{"formula": "alpha-GeTe", "sg": "R3m", "case": "oxygen on the tellurium site", "xc": "r2SCAN+rVV10", "nearest-neighbour distance dNN of O (neighbour: Ge), charge 0 [angstrom]": 1.85, "magnitude of the O displacement from its lattice site for defect charge 0 [angstrom]": 0.84}